Simulation summary

Formula & Symmetry & System & Theory & Remark & Result \\
\hline
baddeleyite (zirconia) & - & nearest-neighbor N_O–V_O pair, charge -1, on the O site with 4 Zr at 2.15 to 2.27 Å, atom: O with 3 Zr at 2.03 to 2.17 Å and 1 N at 2.58 Å, 2.6 Å from the defect & r²SCAN & - & O Bader charge q (ground state) -1.30 e; defect-induced change in the Bader charge on oxygen 0.00 e \\
amorphous InGaZnO4 & - & O atom (of a hydroxyl; neighbours Ga at 1.92 Å (which has 4 O), Zn at 2.16 Å (5 O); H at 0.975 Å; 0.97 Å from the defect) at interstitial H (charge +1; as a hydroxyl; nearest metals Ga at 2.3 Å, Zn at 2.4 Å, Zn at 2.6 Å, In at 2.8 Å and In at 2.8 Å) & LAK with a full core hole on r²SCAN geometries & such values missed their lab check; a learned potential made the glass; includes a lasting rearrangement of the glass & ΔE_onset (O K-edge XAS, relative to the same atom without the defect) 1.88 eV; change in oxygen K-edge X-ray absorption centroid energy from that of the same atom without the defect 1.19 eV \\
amorphous In-Ga-Zn oxide (In:Ga:Zn = 3:1:2) & - & O atom (bonded to 1 In and 2 Zn at 1.87 to 2.00 Å), defect-free, quenched sample 5 & r²SCAN with semicore states & such values missed their lab check; a learned potential made the glass & ¹⁷O quadrupole coupling constant (C_Q) 3.97 MHz \\
Si(111), with one H on each top Si atom & - & etch step (*Si)Si(OH)3 + H2O2(g) → *Si(OH) + Si(OH)4(g) (H2O2 breaking the last Si-Si back bond; once the site has reacted with 2 H2O), 1.15 nm² cell & r²SCAN+rVV10 & may include the relief of strain in an etched pit & final-state length of the newly formed Si–O bond 1.67 Å \\
surface reaction SiHF* → SiF* + H* on the Si-terminated IrSi(011) surface (axes b < a < c) & - & - & optB88-vdW//rev-vdW-DF2 & not checked against measurements & reaction energy with each species adsorbed separately 0.17 eV \\
4H-silicon carbide & - & Pt_i, at the lowest point of the migration energy curve & GGA-PBEsol & not checked against measurements & V_rel (q = 0) 21.5 Å3 \\
a free-standing (001) film of 6 cation layers cut from anatase (I41/amd) TiO2 & - & 2×2 cell, with 6 HF taken up on each face per 57 Å² cell & r²SCAN on r²SCAN+rVV10 geometries & not checked against measurements & surface energy γ (mean of both faces, relative to the crystal and free HF at 0 K) -1.24 J/m2; E_ads per HF on the clean slab (negative if exothermic) -1.430 eV \\
Al2O3 on arsenic-terminated (001) In0.5Ga0.5As & - & O on As's site with added H (charge +2; 3.0 Å into the In0.5Ga0.5As from the interface; nearest its centre are H at 0.5 Å, O at 0.5 Å and Ga at 2.1 Å) in a stack & PBEsol on HSE06 geometries & atoms' shifts narrowly missed their lab check; one small model of the interface; the alloy is an ordered stand-in & initial-state contribution to the defect-induced Ga 2p binding-energy shift of an atom 2.1 Å from the defect's center 0.28 eV; initial-state contribution to the defect-induced In 3d binding-energy shift of an atom 2.6 Å from the defect's center 0.56 eV; initial-state contribution to the defect-induced As 3d binding-energy shift of an atom 3.2 Å from the defect's center 0.48 eV; initial-state contribution to the defect-induced As 3d binding-energy shift of an atom 3.3 Å from the defect's center 0.33 eV; initial-state contribution to the defect-induced Ga 2p binding-energy shift of an atom 3.3 Å from the defect's center 0.80 eV; initial-state contribution to the defect-induced As 3d binding-energy shift of an atom 3.8 Å from the defect's center 0.36 eV \\
bare Ru(0001) & - & reaction HfCp(NMe2)3 → Hf(C5H5)(NMe2)2* + NMe2* (HfCp(NMe2)3 = (cyclopentadienyl)tris(dimethylamido)hafnium) at a full inhibitor layer of butylphosphonic acid (bound by BuPO3H2 → PC4H10O3* + ½ H2; 5.7 per nm²), 1.57 nm² cell, gas at 10 Pa & transition-state theory on rev-vdW-DF2//r²SCAN+rVV10 & not checked against measurements; a surface atom is drawn up, over an unknown barrier; from a constrained structure, not a true saddle; the reference layer relaxed to a lower form; the top may be a constrained point on the way into the layer; with estimated vibrations & log10 k_fwd (k_fwd in s⁻¹, adsorbed reactant) at 250 °C -53.7 \\
orthorhombic MoN (molybdenum mononitride) & No. 62 & H bound to the Mo vacancy, H coordinated by 1 N, vacancy formation energy included, H referenced to H2 gas and removed Mo to elemental Mo & r²SCAN & not checked against measurements; the defect's cell may have distorted, which slightly raises its energy & heat of solution without zero-point correction 1.32 eV; dissolution energy including zero-point vibrational energy 1.48 eV \\
otherwise clean Si(001)-(2×1) with one subsurface Ga atom directly below the reaction site & - & reaction H* + H* → H2(g) (recombinative desorption) at neighbouring atoms of two dimers in one row (Si-H and Si-H), A = 2.36 nm² per surface cell & r²SCAN+rVV10 & not checked against measurements; a bare dimer is flat rather than buckled in some state & ΔE_rxn (adsorbed products, before desorption) 2.07 eV \\
amorphous HfO2 surface bearing 6.7 OH groups per nm² & - & dichlorobis(cyclopentadienyl)hafnium adsorbed, A = 1.19 nm² per cell & transition-state theory on HSE06-D3(BJ)//r²SCAN+rVV10 & not checked against measurements; one patch of a glass that a learned potential made & activation energy for molecular desorption from the Arrhenius equation at 250 °C 1.59 eV; log10[k_des,mol (s⁻¹)] at 150 °C -1.3; log10[k_des,mol (s⁻¹)] at 250 °C 2.3; log10[k_des,mol (s⁻¹)] at 350 °C 4.8; log10[k_des,mol (s⁻¹)] at 450 °C 6.5 \\